Calculated properties

Q: What does HSE06 hybrid DFT give for B2 Ba2 Ca1 S3 Se3 in P1, triclinic?
A: The E_mix (ref. Ba2CaB2S6 and Ba2CaB2Se6, both C2/m) is 3.541 meV/atom.